According to rev-vdW-DF2, splitting of IrH(CO)₃* into co-products IrH(CO)₂* and CO* on the (111) face of iridium has a d(Ir–C) at the transition state for the bond being cleaved of 2.43 Å, a magnitude of the imaginary vibrational wavenumber at the saddle point, slab kept rigid of 100 cm⁻¹, a net QTAIM charge on the adsorbate in the transition state of -0.07 e and a ΔZPE‡ (forward) of -0.01 eV.